DFT results

According to DFT (r2SCAN), TiRh2Pt5 [Pbam] has a reflectance (450 nm) of 72 %, a reflectance (550 nm) of 71 %, a reflectance (633 nm) of 72 % and a reflectance (650 nm) of 72 %.
At the DFT (r2SCAN) level, Zr2Pd2AgAuIn2 [P-4m2] shows a reflectance (450 nm) of 39 %, a reflectance (550 nm) of 40 %, a reflectance (633 nm) of 44 % and a reflectance (650 nm) of 46 %.
According to DFT (r2SCAN), Pd3BiP [Imma, no. 74] has a reflectance (450 nm) of 54 %, a reflectance (550 nm) of 55 %, a reflectance (633 nm) of 52 % and a reflectance (650 nm) of 52 %.
At the DFT (r2SCAN) level, WRu2 [C2/m, no. 12] shows a reflectance (450 nm) of 63 %, a reflectance (550 nm) of 67 %, a reflectance (633 nm) of 65 % and a reflectance (650 nm) of 65 %.
According to r2SCAN+rVV10, RbP [Pnma, no. 62] has a reflectance (450 nm) of 14 %, a reflectance (550 nm) of 21 %, a reflectance (633 nm) of 24 % and a reflectance (650 nm) of 27 %.
According to DFT (r2SCAN), LaAg2Al [Pnma] has a reflectance (450 nm) of 54 %, a reflectance (550 nm) of 58 %, a reflectance (633 nm) of 60 % and a reflectance (650 nm) of 60 %.
According to DFT (r2SCAN), ScZr2 [P6/mmm, no. 191] has a reflectance (450 nm) of 64 %, a reflectance (550 nm) of 54 %, a reflectance (633 nm) of 52 % and a reflectance (650 nm) of 52 %.
According to DFT (r2SCAN), Ba2Mg3In5 [P-4m2, no. 115] has a reflectance (450 nm) of 53 %, a reflectance (550 nm) of 55 %, a reflectance (633 nm) of 58 % and a reflectance (650 nm) of 59 %.
At the r2SCAN+rVV10 level, LaTh3Bi4 [Cmmm, no. 65] shows a reflectance (450 nm) of 42 %, a reflectance (550 nm) of 36 %, a reflectance (633 nm) of 32 % and a reflectance (650 nm) of 31 %.
At the DFT (r2SCAN) level, BaNi2Sn2 [C2/m, no. 12] shows a reflectance (450 nm) of 36 %, a reflectance (550 nm) of 48 %, a reflectance (633 nm) of 50 % and a reflectance (650 nm) of 51 %.
According to DFT (r2SCAN), SmAgPb [P6_3mc, no. 186] has a reflectance (450 nm) of 48 %, a reflectance (550 nm) of 54 %, a reflectance (633 nm) of 57 % and a reflectance (650 nm) of 58 %.
According to DFT (r2SCAN), Cu3Au [Pmmn, no. 59] has a reflectance (450 nm) of 59 %, a reflectance (550 nm) of 67 %, a reflectance (633 nm) of 68 % and a reflectance (650 nm) of 68 %.
According to r2SCAN+rVV10, Y4PtTe2Se [P2/m, no. 10] has a reflectance (450 nm) of 27 %, a reflectance (550 nm) of 27 %, a reflectance (633 nm) of 25 % and a reflectance (650 nm) of 25 %.
At the DFT (r2SCAN) level, Sr5Zn3 [P4/mmm, no. 123] shows a reflectance (450 nm) of 53 %, a reflectance (550 nm) of 61 %, a reflectance (633 nm) of 69 % and a reflectance (650 nm) of 69 %.
According to DFT (r2SCAN), La2Pd5Cu2In [P4/mbm, no. 127] has a reflectance (450 nm) of 51 %, a reflectance (550 nm) of 54 %, a reflectance (633 nm) of 55 % and a reflectance (650 nm) of 56 %.
At the DFT (r2SCAN) level, Ba2PdGe3 [Fmmm, no. 69] shows a reflectance (450 nm) of 40 %, a reflectance (550 nm) of 36 %, a reflectance (633 nm) of 35 % and a reflectance (650 nm) of 35 %.
According to DFT (r2SCAN), Ba3Sn4Ge2 [C2/m] has a reflectance (450 nm) of 50 %, a reflectance (550 nm) of 48 %, a reflectance (633 nm) of 47 % and a reflectance (650 nm) of 47 %.
According to DFT (r2SCAN), HfTaRu2 [Fm-3m, no. 225] has a reflectance (450 nm) of 52 %, a reflectance (550 nm) of 49 %, a reflectance (633 nm) of 44 % and a reflectance (650 nm) of 43 %.
According to DFT (r2SCAN), PtAu3 [C2/m, no. 12] has a reflectance (450 nm) of 54 %, a reflectance (550 nm) of 58 %, a reflectance (633 nm) of 63 % and a reflectance (650 nm) of 64 %.
At the DFT (r2SCAN) level, SrAg4In6 [P-6m2] shows a reflectance (450 nm) of 74 %, a reflectance (550 nm) of 76 %, a reflectance (633 nm) of 75 % and a reflectance (650 nm) of 75 %.
At the DFT (r2SCAN) level, Sc4ZrIn3 [I4/mmm, no. 139] shows a reflectance (450 nm) of 44 %, a reflectance (550 nm) of 53 %, a reflectance (633 nm) of 54 % and a reflectance (650 nm) of 53 %.
According to DFT (r2SCAN), ScMgPd [P-62m, no. 189] has a reflectance (450 nm) of 46 %, a reflectance (550 nm) of 57 %, a reflectance (633 nm) of 66 % and a reflectance (650 nm) of 68 %.
At the DFT (r2SCAN) level, Sr2Au4GaAl3 [P-4m2, no. 115] shows a reflectance (450 nm) of 67 %, a reflectance (550 nm) of 72 %, a reflectance (633 nm) of 71 % and a reflectance (650 nm) of 70 %.
According to DFT (r2SCAN), LaMg5Ag2 [Immm, no. 71] has a reflectance (450 nm) of 59 %, a reflectance (550 nm) of 68 %, a reflectance (633 nm) of 75 % and a reflectance (650 nm) of 76 %.
At the DFT (r2SCAN) level, ScHfTi [P-6m2, no. 187] shows a reflectance (450 nm) of 55 %, a reflectance (550 nm) of 57 %, a reflectance (633 nm) of 54 % and a reflectance (650 nm) of 53 %.
At the DFT (r2SCAN) level, ZrZn5 [Cmmm] shows a reflectance (450 nm) of 48 %, a reflectance (550 nm) of 48 %, a reflectance (633 nm) of 52 % and a reflectance (650 nm) of 52 %.
At the DFT (r2SCAN) level, BaYZn2Ge2 [P6_3/mmc, no. 194] shows a reflectance (450 nm) of 37 %, a reflectance (550 nm) of 45 %, a reflectance (633 nm) of 52 % and a reflectance (650 nm) of 53 %.
At the DFT (r2SCAN) level, CaYIr2Al [Imm2, no. 44] shows a reflectance (450 nm) of 42 %, a reflectance (550 nm) of 45 %, a reflectance (633 nm) of 51 % and a reflectance (650 nm) of 51 %.
At the DFT (r2SCAN) level, Sc2Cu6Zn [P-3m1, no. 164] shows a reflectance (450 nm) of 47 %, a reflectance (550 nm) of 57 %, a reflectance (633 nm) of 68 % and a reflectance (650 nm) of 70 %.
According to DFT (r2SCAN), ScNiPdAl [F-43m] has a reflectance (450 nm) of 44 %, a reflectance (550 nm) of 37 %, a reflectance (633 nm) of 47 % and a reflectance (650 nm) of 50 %.
At the DFT (r2SCAN) level, Ba2NiCuP2 [P-6m2, no. 187] shows a reflectance (450 nm) of 25 %, a reflectance (550 nm) of 33 %, a reflectance (633 nm) of 35 % and a reflectance (650 nm) of 35 %.
According to DFT (r2SCAN), L12 TiPd3 [Pm-3m, no. 221] has a reflectance (450 nm) of 55 %, a reflectance (550 nm) of 69 %, a reflectance (633 nm) of 69 % and a reflectance (650 nm) of 67 %.